Computed values

Within harmonic transition-state theory on RPBE//rev-vdW-DF2, the reaction Al(Me-amd)Cl* → Al(Me-amd)* + Cl* on Al-terminated RuAl(100) (Me-amd: N,N'-dimethylacetamidinate) is found to have a decadic logarithm of the forward rate coefficient in s⁻¹ at 200 °C of 7.8, a decadic logarithm of the forward rate coefficient in s⁻¹ at 300 °C of 8.9, a decadic logarithm of the forward rate coefficient in s⁻¹ at 400 °C of 9.6 and a log10 of the reverse rate constant in s⁻¹ at 300 °C, per site at unit coverages of 10.4. the reaction MoO(NH)(OH)Cl* → Mo(NH)(OH)Cl* + O* on Mo/N-terminated β-Mo2N(001) was studied in harmonic transition-state theory on optB88-vdW//rev-vdW-DF2 (remark: the same calculation in rev-vdW-DF2 missed its lab check on barriers; the program warned about an electronic state), where its decadic logarithm of the forward rate coefficient in s⁻¹ at 200 °C equals -2.4, its decadic logarithm of the forward rate coefficient in s⁻¹ at 300 °C equals 0.5, its decadic logarithm of the forward rate coefficient in s⁻¹ at 400 °C equals 2.5 and its log10 of the reverse rate constant in s⁻¹ at 300 °C, per site at unit coverages equals 7.6. the decomposition of SiH<sub>2</sub>I<sub>2</sub>* to SiHI<sub>2</sub>* + H* over silicon-terminated tetragonal MoSi<sub>2</sub>(112) with preadsorbed oxygen (12.1 atoms/nm²) (1.24 nm² cell) was studied in harmonic transition-state theory on r2SCAN+rVV10//rev-vdW-DF2 (remark: the same calculation in rev-vdW-DF2 missed its lab check on clean surfaces' barriers; the surface itself rearranges; the layer has a lower arrangement that the search missed; may include a further rebuilding of the surface), where its decadic logarithm of the forward rate coefficient in s⁻¹ at 200 °C equals 1.3, its decadic logarithm of the forward rate coefficient in s⁻¹ at 300 °C equals 3.2, its decadic logarithm of the forward rate coefficient in s⁻¹ at 400 °C equals 4.6 and its log10 of the reverse rate constant in s⁻¹ at 300 °C, per site at unit coverages equals -1.8. Within harmonic transition-state theory on optB88-vdW//rev-vdW-DF2, the reaction Ti(CH3)Cl3* → TiCl3* + CH3* on Si-terminated C49-TiSi2(021) (axes a < c < b) (remark: the same calculation in rev-vdW-DF2 missed its lab check on barriers; DFT didn't follow the whole path) is found to have a decadic logarithm of the forward rate coefficient in s⁻¹ at 200 °C of 6.3, a decadic logarithm of the forward rate coefficient in s⁻¹ at 300 °C of 7.2, a decadic logarithm of the forward rate coefficient in s⁻¹ at 400 °C of 7.9 and a log10 of the probability of reaction per surface impingement from the gas at 300 °C of -4.4. the reaction SiF3I* → SiF3* + I* on Ni-terminated δ-Ni2Si(100) (axes b < a < c) was studied in harmonic transition-state theory on rev-vdW-DF2 (remark: this method missed its lab check on barriers; DFT didn't follow the whole path), where its decadic logarithm of the forward rate coefficient in s⁻¹ at 200 °C equals 9.1, its decadic logarithm of the forward rate coefficient in s⁻¹ at 300 °C equals 9.7, its decadic logarithm of the forward rate coefficient in s⁻¹ at 400 °C equals 10.0, its log10 of the reverse rate constant in s⁻¹ at 300 °C, per site at unit coverages equals -3.6 and its log10 of the probability of reaction per surface impingement from the gas at 300 °C equals -0.4. Within harmonic transition-state theory on optB88-vdW//rev-vdW-DF2, Zn(C<sub>2</sub>H<sub>5</sub>)(a) + MoOF<sub>4</sub>(a) → Zn(C<sub>2</sub>H<sub>5</sub>)F(a) + MoOF<sub>3</sub>(a) on a Mo(110) surface (remark: the same calculation in rev-vdW-DF2 missed its lab check on barriers; only an estimate, as no saddle converged) is found to have a base-10 logarithm of the per-site forward rate constant in s⁻¹ at 200 °C and unit coverages of 3.1, a base-10 logarithm of the per-site forward rate constant in s⁻¹ at 300 °C and unit coverages of 4.9, a base-10 logarithm of the per-site forward rate constant in s⁻¹ at 400 °C and unit coverages of 6.2 and a log10 of the reverse rate constant in s⁻¹ at 300 °C, per site at unit coverages of 4.1. Within harmonic transition-state theory on RPBE//rev-vdW-DF2, the reaction Ru(CH3C(CH2)CHC(CH2)CH2)* → Ru* + CH3C(CH2)CHC(CH2)CH2* on Ru(10-15) (remark: an earlier saddle may be higher; no saddle, and the path may rise further) is found to have a decadic logarithm of the forward rate coefficient in s⁻¹ at 200 °C of 5.0, a decadic logarithm of the forward rate coefficient in s⁻¹ at 300 °C of 6.3, a decadic logarithm of the forward rate coefficient in s⁻¹ at 400 °C of 7.2 and a log10 of the reverse rate constant in s⁻¹ at 300 °C, per site at unit coverages of 5.6. Within harmonic transition-state theory on RPBE//rev-vdW-DF2, the reaction TaCp(CO)3* → Ta(CO)3* + (Cp)* on Al-terminated Al3Ta(110) (remark: the path may rise further; only an estimate, as no saddle converged) is found to have a decadic logarithm of the forward rate coefficient in s⁻¹ at 200 °C of -2.9, a decadic logarithm of the forward rate coefficient in s⁻¹ at 300 °C of 0.0, a decadic logarithm of the forward rate coefficient in s⁻¹ at 400 °C of 1.9 and a log10 of the reverse rate constant in s⁻¹ at 300 °C, per site at unit coverages of -5.4. the elementary step CH<sub>2</sub>C* + * → CH<sub>2</sub>* + C* on Pt(111) was studied in harmonic transition-state theory on RPBE//rev-vdW-DF2, where its decadic logarithm of the forward rate coefficient in s⁻¹ at 200 °C equals -8.6, its decadic logarithm of the forward rate coefficient in s⁻¹ at 300 °C equals -4.8, its decadic logarithm of the forward rate coefficient in s⁻¹ at 400 °C equals -2.1 and its log10 of the reverse rate constant in s⁻¹ at 300 °C, per site at unit coverages equals 1.0. the reaction Cu(CH3CH(CH2)CH3)* → Cu* + CH3CH(CH2)CH3* on Al-terminated θ-CuAl2(001) was studied in harmonic transition-state theory on rev-vdW-DF2 (remark: this method missed its lab check on barriers), where its decadic logarithm of the forward rate coefficient in s⁻¹ at 200 °C equals 7.7, its decadic logarithm of the forward rate coefficient in s⁻¹ at 300 °C equals 8.5 and its decadic logarithm of the forward rate coefficient in s⁻¹ at 400 °C equals 9.1. the reaction SiCl2F2* → SiCl2F* + F* on Si-terminated tetragonal WSi2(112) was studied in harmonic transition-state theory on r2SCAN+rVV10//rev-vdW-DF2 (remark: the same calculation in rev-vdW-DF2 missed its lab check on barriers), where its decadic logarithm of the forward rate coefficient in s⁻¹ at 200 °C equals 1.5, its decadic logarithm of the forward rate coefficient in s⁻¹ at 300 °C equals 3.4, its decadic logarithm of the forward rate coefficient in s⁻¹ at 400 °C equals 4.7, its log10 of the reverse rate constant in s⁻¹ at 300 °C, per site at unit coverages equals -7.8 and its log10 of the probability of reaction per surface impingement from the gas at 300 °C equals -10.0. the reaction SiF3N(CH3)2* → SiF2N(CH3)2* + F* on Si-terminated NbSi2(10-12) was studied in harmonic transition-state theory on optB88-vdW//rev-vdW-DF2 (remark: the same calculation in rev-vdW-DF2 missed its lab check on barriers; the saddle has no imaginary mode on a rigid slab; the surface itself rearranges; DFT didn't follow the whole path), where its decadic logarithm of the forward rate coefficient in s⁻¹ at 200 °C equals 5.8, its decadic logarithm of the forward rate coefficient in s⁻¹ at 300 °C equals 6.8, its decadic logarithm of the forward rate coefficient in s⁻¹ at 400 °C equals 7.4, its log10 of the reverse rate constant in s⁻¹ at 300 °C, per site at unit coverages equals 1.5 and its log10 of the probability of reaction per surface impingement from the gas at 300 °C equals -5.3. the reaction Al(iPr-amd)(C2H5)2* → Al(iPr-amd)(C2H5)* + C2H5* on Al/Ni-terminated NiAl(110) (iPr-amd: N,N'-diisopropylacetamidinate) was studied in harmonic transition-state theory on optB88-vdW//rev-vdW-DF2 (remark: the same calculation in rev-vdW-DF2 missed its lab check on barriers), where its decadic logarithm of the forward rate coefficient in s⁻¹ at 200 °C equals 2.0, its decadic logarithm of the forward rate coefficient in s⁻¹ at 300 °C equals 3.6, its decadic logarithm of the forward rate coefficient in s⁻¹ at 400 °C equals 4.7, its log10 of the reverse rate constant in s⁻¹ at 300 °C, per site at unit coverages equals 2.4 and its log10 of the probability of reaction per surface impingement from the gas at 300 °C equals -5.5. Within harmonic transition-state theory on RPBE//rev-vdW-DF2, the reaction Ti(N(CH3)2)(NH2)* → Ti(HN(CH3)2)(NH)* on N/Ti-terminated TiN(100) is found to have a decadic logarithm of the forward rate coefficient in s⁻¹ at 200 °C of -3.4, a decadic logarithm of the forward rate coefficient in s⁻¹ at 300 °C of -0.3, a decadic logarithm of the forward rate coefficient in s⁻¹ at 400 °C of 1.8 and a log10(k<sub>rev</sub>/s⁻¹) at 300 °C of 5.9. Within harmonic transition-state theory on RPBE//rev-vdW-DF2, CCHCHCHC* + O* → CCHCCHC* + OH* on Ni(111) (remark: a much lower path may exist) is found to have a base-10 logarithm of the per-site forward rate constant in s⁻¹ at 200 °C and unit coverages of -10.6, a base-10 logarithm of the per-site forward rate constant in s⁻¹ at 300 °C and unit coverages of -6.5, a base-10 logarithm of the per-site forward rate constant in s⁻¹ at 400 °C and unit coverages of -3.6 and a log10 of the reverse rate constant in s⁻¹ at 300 °C, per site at unit coverages of 4.4. the surface reaction cyclo[C(O)CCHCH<sub>2</sub>CCHCHCH<sub>2</sub>](ads) → cyclo[CCCH<sub>2</sub>CHCHCCH<sub>2</sub>CH](ads) + O(ads) on Rh(211) was studied in harmonic transition-state theory on optB88-vdW//rev-vdW-DF2 (remark: the same calculation in rev-vdW-DF2 missed its lab check on barriers), where its decadic logarithm of the forward rate coefficient in s⁻¹ at 200 °C equals 5.0, its decadic logarithm of the forward rate coefficient in s⁻¹ at 300 °C equals 6.3, its decadic logarithm of the forward rate coefficient in s⁻¹ at 400 °C equals 7.3 and its log10 of the reverse rate constant in s⁻¹ at 300 °C, per site at unit coverages equals 4.9. SiCl(CH3)2(ads) → SiClCH3(ads) + CH3(ads) on W(110) was studied in harmonic transition-state theory on RPBE//rev-vdW-DF2 (remark: further bonds break past the saddle), where its decadic logarithm of the forward rate coefficient in s⁻¹ at 200 °C equals 6.8, its decadic logarithm of the forward rate coefficient in s⁻¹ at 300 °C equals 7.9, its decadic logarithm of the forward rate coefficient in s⁻¹ at 400 °C equals 8.6 and its log10 of the reverse rate constant in s⁻¹ at 300 °C, per site at unit coverages equals 6.9. Within harmonic transition-state theory on r2SCAN+rVV10//rev-vdW-DF2, the reaction Co(acac)2* → Co(CH3C(O)CHC(CH2)O)(acac)* + H* on Si-terminated CoSi2(111) (acac: acetylacetonate) (remark: the same calculation in rev-vdW-DF2 missed its lab check on barriers; may be bound too weakly, as this method favours another spin) is found to have a decadic logarithm of the forward rate coefficient in s⁻¹ at 200 °C of 8.2, a decadic logarithm of the forward rate coefficient in s⁻¹ at 300 °C of 9.3, a decadic logarithm of the forward rate coefficient in s⁻¹ at 400 °C of 10.0, a log10 of the reverse rate constant in s⁻¹ at 300 °C, per site at unit coverages of 5.0 and a log10 of the probability of reaction per surface impingement from the gas at 300 °C of 0.0. Within harmonic transition-state theory on RPBE//rev-vdW-DF2, the reaction HMe-amd* → Me-amd* + H* on Al/Co-terminated CoAl(110) (HMe-amd: N,N'-dimethylacetamidine, Me-amd: N,N'-dimethylacetamidinate) is found to have a decadic logarithm of the forward rate coefficient in s⁻¹ at 200 °C of 10.2, a decadic logarithm of the forward rate coefficient in s⁻¹ at 300 °C of 10.9, a decadic logarithm of the forward rate coefficient in s⁻¹ at 400 °C of 11.4, a log10 of the reverse rate constant in s⁻¹ at 300 °C, per site at unit coverages of 1.2 and a log10 of the probability of reaction per surface impingement from the gas at 300 °C of -7.9. Within harmonic transition-state theory on optB88-vdW//rev-vdW-DF2, the reaction Ir(hfac)(CO)2* + O* → Ir(hfac)(CO)* + CO2* on Ir(111) (hfac: hexafluoroacetylacetonate) (remark: the same calculation in rev-vdW-DF2 missed its lab check on barriers) is found to have a base-10 logarithm of the per-site forward rate constant in s⁻¹ at 200 °C and unit coverages of -3.3, a base-10 logarithm of the per-site forward rate constant in s⁻¹ at 300 °C and unit coverages of -0.4, a base-10 logarithm of the per-site forward rate constant in s⁻¹ at 400 °C and unit coverages of 1.6 and a log10 of the reverse rate constant in s⁻¹ at 300 °C, per site at unit coverages of 2.0. the reaction Hf(N(CH3)2)2(NH)* → Hf(N(CH3)2)2N* + H* on Hf/N-terminated HfN(100) was studied in harmonic transition-state theory on RPBE//rev-vdW-DF2 (remark: the program warned about an electronic state), where its decadic logarithm of the forward rate coefficient in s⁻¹ at 200 °C equals -1.2, its decadic logarithm of the forward rate coefficient in s⁻¹ at 300 °C equals 1.2, its decadic logarithm of the forward rate coefficient in s⁻¹ at 400 °C equals 2.9 and its log10 of the reverse rate constant in s⁻¹ at 300 °C, per site at unit coverages equals -0.9. the dissociation of adsorbed CFCOH into adsorbed CFCO and H on Cu(111) was studied in harmonic transition-state theory on r2SCAN+rVV10//rev-vdW-DF2 (remark: the same calculation in rev-vdW-DF2 missed its lab check on barriers), where its decadic logarithm of the forward rate coefficient in s⁻¹ at 200 °C equals -0.8, its decadic logarithm of the forward rate coefficient in s⁻¹ at 300 °C equals 1.7, its decadic logarithm of the forward rate coefficient in s⁻¹ at 400 °C equals 3.5, its log10 of the reverse rate constant in s⁻¹ at 300 °C, per site at unit coverages equals 2.9 and its log10 of the probability of reaction per surface impingement from the gas at 300 °C equals 0.0. NH<sub>3</sub>_ads + F_ads → NH<sub>2</sub>_ads + HF_ads over PtSi(011) with Si termination (cell axes b < a < c) was studied in harmonic transition-state theory on optB88-vdW//rev-vdW-DF2 (remark: the same calculation in rev-vdW-DF2 missed its lab check on barriers; the saddle is mainly another motion than the bond's breaking), where its base-10 logarithm of the per-site forward rate constant in s⁻¹ at 200 °C and unit coverages equals -1.6, its base-10 logarithm of the per-site forward rate constant in s⁻¹ at 300 °C and unit coverages equals 0.9, its base-10 logarithm of the per-site forward rate constant in s⁻¹ at 400 °C and unit coverages equals 2.7 and its log10 of the reverse rate constant in s⁻¹ at 300 °C, per site at unit coverages equals 11.8. AlBr<sub>2</sub>(a) → AlBr(a) + Br(a) on Al<sub>3</sub>Sc(111)-Al/Sc was studied in harmonic transition-state theory on optB88-vdW//rev-vdW-DF2 (remark: the same calculation in rev-vdW-DF2 missed its lab check on barriers), where its decadic logarithm of the forward rate coefficient in s⁻¹ at 200 °C equals 11.3, its decadic logarithm of the forward rate coefficient in s⁻¹ at 300 °C equals 11.5, its decadic logarithm of the forward rate coefficient in s⁻¹ at 400 °C equals 11.7 and its log10 of the reverse rate constant in s⁻¹ at 300 °C, per site at unit coverages equals 10.4. the reaction SiBrI* → SiI* + Br* on Si-terminated Mo3Si(110) was studied in harmonic transition-state theory on rev-vdW-DF2 (remark: this method missed its lab check on barriers), where its decadic logarithm of the forward rate coefficient in s⁻¹ at 200 °C equals 9.1, its decadic logarithm of the forward rate coefficient in s⁻¹ at 300 °C equals 9.8, its decadic logarithm of the forward rate coefficient in s⁻¹ at 400 °C equals 10.2 and its log10 of the reverse rate constant in s⁻¹ at 300 °C, per site at unit coverages equals 9.8. Within harmonic transition-state theory on r2SCAN+rVV10//rev-vdW-DF2, the breakdown of surface-bound CH<sub>2</sub>OH to adsorbed CH<sub>2</sub> and OH fragments on (010)-oriented ScSi (Sc/Si surface termination, unit cell edges c < a < b) (remark: the same calculation in rev-vdW-DF2 missed its lab check on barriers) is found to have a decadic logarithm of the forward rate coefficient in s⁻¹ at 200 °C of 6.8, a decadic logarithm of the forward rate coefficient in s⁻¹ at 300 °C of 8.0 and a decadic logarithm of the forward rate coefficient in s⁻¹ at 400 °C of 8.8. Within harmonic transition-state theory on rev-vdW-DF2, the reaction Ta(N(CH3)2)5(NH2)* → Ta(N(CH3)2)5* + NH2* on N-terminated ε-TaN(10-11) (remark: this method missed its lab check on barriers) is found to have a decadic logarithm of the forward rate coefficient in s⁻¹ at 200 °C of 4.4, a decadic logarithm of the forward rate coefficient in s⁻¹ at 300 °C of 5.8, a decadic logarithm of the forward rate coefficient in s⁻¹ at 400 °C of 6.8 and a log10 of the reverse rate constant in s⁻¹ at 300 °C, per site at unit coverages of -6.1. Within harmonic transition-state theory on RPBE//rev-vdW-DF2, CH<sub>3</sub>CCHC* → CH<sub>3</sub>C* + CHC* on Ni/Si-terminated NiSi(111) is found to have a decadic logarithm of the forward rate coefficient in s⁻¹ at 200 °C of -9.2, a decadic logarithm of the forward rate coefficient in s⁻¹ at 300 °C of -5.3, a decadic logarithm of the forward rate coefficient in s⁻¹ at 400 °C of -2.6 and a log10 of the reverse rate constant in s⁻¹ at 300 °C, per site at unit coverages of 1.8. Within harmonic transition-state theory on rev-vdW-DF2, the elementary step SiF<sub>2</sub>CH<sub>3</sub>* → CH<sub>3</sub>* + SiF<sub>2</sub>* on the Ru/Si-terminated (110) surface of RuSi in the CsCl structure type (remark: this method missed its lab check on barriers) is found to have a decadic logarithm of the forward rate coefficient in s⁻¹ at 200 °C of 2.1, a decadic logarithm of the forward rate coefficient in s⁻¹ at 300 °C of 3.9, a decadic logarithm of the forward rate coefficient in s⁻¹ at 400 °C of 5.2 and a log10 of the reverse rate constant in s⁻¹ at 300 °C, per site at unit coverages of 8.0. Within harmonic transition-state theory on r2SCAN+rVV10//rev-vdW-DF2, the reaction Ni(tmeda)Cl2* + SiCl3* → Ni(tmeda)Cl* + SiCl4* on Si-terminated NiSi2(111) (tmeda: tetramethylethylenediamine) (remark: the same calculation in rev-vdW-DF2 missed its lab check on barriers; close to its periodic image, so may depend on the cell's size; the path may rise further; only an estimate, as no saddle converged) is found to have a base-10 logarithm of the per-site forward rate constant in s⁻¹ at 200 °C and unit coverages of 5.6, a base-10 logarithm of the per-site forward rate constant in s⁻¹ at 300 °C and unit coverages of 6.7, a base-10 logarithm of the per-site forward rate constant in s⁻¹ at 400 °C and unit coverages of 7.5 and a log10 of the reverse rate constant in s⁻¹ at 300 °C, per site at unit coverages of 3.3.